Computed values

Sc3GeTe2 (space group Fddd), (001) surface, 12.0 Å film by DFT-r2SCAN → mean density of states in a window of roughly ±0.2 eV centred on EF 0.604 states/eV per atom
GeSeS (space group Pc) by rev-vdW-DF2 → V/N 25.9 Å³ per atom